Simulation summary

2H-tin disulfide (P-3m1) / PBE0@PBE / calculated smallest valence-to-conduction band gap at the same k-point 3.292 eV; vs measured: smallest direct gap 2.88 eV (CdI2 type (C6), direct transition, optical absorption)
Mg2SiSe6S (R3), nanosheet, 1 monolayer / HSE / calculated smallest valence-to-conduction band gap at the same k-point 1.703 eV
LiMgH3 (R3c), (11-20)-oriented surface, 9.9-Å-thick slab / LDA / calculated smallest valence-to-conduction band gap at the same k-point 3.068 eV
SnSiO4 (I-4) / HSEsol / calculated smallest valence-to-conduction band gap at the same k-point 5.327 eV